Simulation summary

With r2SCAN and r2SCAN+rVV10, we obtain for Ag2SnSeS2 (space group Cmc21) a highest polar longitudinal frequency of 381 cm-1.

Calculations on Y2GeTe4 (space group C2/m) with r2SCAN and r2SCAN+rVV10 yield a highest polar longitudinal frequency of 199 cm-1.